formula	space group	case	functional	remark	result	experiment
ordered K0.5Na0.5TlI2	P2/m	under uniaxial strain of -3% in the [100] direction	SevenNet-l3i5 (machine-learned potential)	-	volume 43 Å³ per atom	-
SrAgBi	I4_1md	under an applied pressure of 4 GPa	SCAN+rVV10	-	density of states within about 0.2 eV of the Fermi level 0.307 states/eV per atom	-
Cd3Hg3Se2Te2S2	Cm	-	r2SCAN+rVV10	-	energy of mixing from Cd3Hg3Se2Te4 and Cd3Hg3Se2S4 in the Cm structure 11.03 meV/atom	-
Ni2AuAg	Fm-3m	lattice parameters set to Ni2AuSn values	LAK	-	density of states within about 0.2 eV of the Fermi level 1.237 states/eV per atom; mean Fermi velocity 2.465 10⁵ m/s; spin polarisation near the Fermi level -75.43 %; largest spin moment on one atom 0.680 μB	-
LaYO3	P3m1	biaxially strained by -1.5% in the (0001) plane	PBEsol	-	computed band gap 4.1 eV	-
Y4SeS5	Cm	-	r2SCAN+D3(BJ)	-	hole mass (harmonic mean over directions) 0.697 m_e	-
SrHfSi2O7	Cmcm	-	SevenNet-l3i5+D3(BJ) (machine-learned potential)	-	formation energy -3.1 eV per atom	-
Co3Al	Fm-3m	-	PET-OMat-S (machine-learned potential)	without LO-TO splitting	highest zone-center phonon frequency 342 cm⁻¹	-
ScInBiO2	I4mm	-	PBEsol	-	density of states within about 0.2 eV of the Fermi level 0.222 states/eV per atom	-
Pt2IrZn	Cmmm	-	PBEsol	-	lowest optical phonon at the zone centre (negative if imaginary) 56.17 cm⁻¹; electron-phonon coupling constant λ 0.351; electrons' mean free path at 300 K 8.119 nm	-
ordered In0.4Ga0.2Al0.4N	I-4m2	-	PET-OMAD-S (machine-learned potential)	-	elastic constant C44 104.5 GPa; Poisson's ratio (Hill average) 0.296; Vickers hardness (empirical estimate) 11.71 GPa; longitudinal speed of sound in a polycrystal 6.910 km/s; transverse speed of sound in a polycrystal 3.716 km/s; elastic Debye temperature 532.0 K	-
CdLaZnIn2	I-4m2	-	PET-MAD-S 1.6 (machine-learned potential)	without LO-TO splitting	highest zone-center phonon frequency 196 cm⁻¹	-
BaAg2MoS4	I222	-	HSE06	not the ground state	volume 25 Å³ per atom	-
In5GaAs2Sb4	C2	biaxially strained by +4.5% in the (001) plane	PET-OMAD-S (machine-learned potential)	-	volume 33 Å³ per atom	-
CuPt-ordered InAlP2	R3m	at 3 GPa	GW (G0W0 from PBEsol)	-	computed band gap 1.9 eV	Al0.5In0.5P (alloy, F-43m): smallest direct gap = 2.61 eV (film, 6e+17 carriers per cm³, p-type cladding layer in laser structure, photoreflectance)
Ag2HgGeSSe3	Cm	biaxially strained by +0.5% in the (001) plane	PBEsol	without LO-TO splitting	highest zone-center phonon frequency 338 cm⁻¹	-